DFT results

| formula | symmetry | case | functional | result |
|---|---|---|---|---|
| Ru2Fe2Sr8O13 | C2/m, no. 12 | at 600 kelvin | r2SCAN+U | κ_ph 2.2 W/m·K; lattice thermal conductivity κ_pure of isotopically pure material 2.2 W/m·K; lattice thermal conductivity κ_L for 100 nm grains 1.9 W/m·K; thermal diffusivity due to phonons 0.81 mm²/s; isochoric heat capacity Cv 2.68 MJ/(m³ K); heat-capacity-weighted anharmonic phonon linewidth as a percentage of frequency 5.6 |
| LiUO5B | P21/c, no. 14 | - | r²SCAN | formation enthalpy -2.92 eV per atom |
| PtNiSi2 | P21/m, no. 11 | at 600 kelvin | r²SCAN | Λ_median of heat-carrying phonons 22 nm; median group velocity v_g of the heat carriers 2.6 km s⁻¹; thermal-conductivity-weighted median phonon lifetime 7.5 ps |
| double perovskite RuTbSr2O6 | - | - | r2SCAN and HSE06 | static dielectric constant 22.0 |
| SnCuSeF | P4/nmm, no. 129 | - | HSE06 + spin-orbit coupling | a-axis electrical conductivity per relaxation time σ/τ of the undoped material at 600 K 0.00015 ×10¹⁸ per Ω m s; a-axis electrical conductivity per relaxation time σ/τ of the undoped material at 900 K 0.015 ×10¹⁸ per Ω m s; c-axis electrical conductivity per relaxation time σ/τ of the undoped material at 600 K 8.3e-05 ×10¹⁸ per Ω m s; c-axis electrical conductivity per relaxation time σ/τ of the undoped material at 900 K 0.0074 ×10¹⁸ per Ω m s |
| x-Ca2SiO4 | P21/c | electrons | r2SCAN + spin-orbit coupling | thermoelectric power at room temperature and a carrier density of 1e+18 cm⁻³ -408 μV K⁻¹; thermoelectric power at room temperature and a carrier density of 1e+19 cm⁻³ -217 μV K⁻¹; thermoelectric power at room temperature and a carrier density of 1e+20 cm⁻³ -70 μV K⁻¹ |
| beta-indium sulfide | - | - | r²SCAN | first moment of the normalized indium partial phonon density of states 117 cm^-1; first moment of the normalized sulfur partial phonon density of states 239 cm^-1 |
| ScGaCr2O6 | R3 | - | r2SCAN+U | specific isochoric heat capacity c_v at T = 298 K 0.578 kJ/(kg K) |